- Al2AuRu in P4/mmm: DFT-r2SCAN real part ε1 of the complex permittivity for 633 nm light -4.7, ε2 at 633 nm 14
- LaMgScSn2 in I-4m2: DFT-r2SCAN real part ε1 of the complex permittivity for 633 nm light 5.1, ε2 at 633 nm 16
- RuY in P63/mmc: DFT-r2SCAN real part ε1 of the complex permittivity for 633 nm light 6.1, ε2 at 633 nm 22
- Ba2Pd6SiB in R-3m: DFT-r2SCAN real part ε1 of the complex permittivity for 633 nm light 3.9, ε2 at 633 nm 18
- Au5Sb in P-62m: DFT-r2SCAN real part ε1 of the complex permittivity for 633 nm light -19, ε2 at 633 nm 23
- PTi2 in Pnma: DFT-r2SCAN real part ε1 of the complex permittivity for 633 nm light 1.5, ε2 at 633 nm 20
- Ni3P3Sr in Pm-3n: DFT-r2SCAN real part ε1 of the complex permittivity for 633 nm light -15, ε2 at 633 nm 11
- AgAu2Ta in P4/mmm: DFT-r2SCAN real part ε1 of the complex permittivity for 633 nm light -11, ε2 at 633 nm 15